Simulation summary

At the r²SCAN level, α-quartz GeO2(0001) surface (9.6 Å film) shows an E_vac − E_CBM of 4.6 eV.